When Co2NiSi6 [I4/mmm] is calculated with PET-OMat-S (machine-learned potential), the formation energy per atom is -0.44 eV/atom.
When InGa3Al2P6 [P3m1] is calculated with PET-OMAD-S (machine-learned potential), the formation energy per atom is -0.40 eV/atom.